DFT results

SOGGA run on K₂PdH₆ in #225 finished: bulk modulus K = 17 GPa